Within DFT-PBEsol, hexagonal AlTiGe (#189) is found to have a D(E) averaged from about 0.2 eV below to about 0.2 eV above EF of 0.816 states/eV per atom, a spin polarisation near the Fermi level of 3.73 %, a G_Hill of 27.97 GPa, an isotropic Young's modulus in the Voigt–Reuss–Hill (VRH) scheme of 77.91 GPa, an elastic stiffness constant C11 of 163.2 GPa and an elastic stiffness constant C12 of 132.2 GPa.

Within DFT-HSE06, monoclinic AgP3O6 (#10) is found to have a max. Γ phonon freq. (computed cell) of 926.2 cm⁻¹.

Within DFT-PBEsol, Fe2Cu3 (I4/mmm) is found to have an elastic stiffness constant C13 of 153.5 GPa, an elastic stiffness constant C33 of 230.9 GPa, an elastic stiffness constant C44 of 111.7 GPa, a maximum site-projected spin moment of 2.526 μB, a ν (Hill average) of 0.330 and a polycrystalline longitudinal elastic wave velocity vl of 5.388 km/s.

KRb2Ag3Sb2 (R-3m) was studied in rev-vdW-DF2, where its average electron effective mass equals 0.31 mₑ.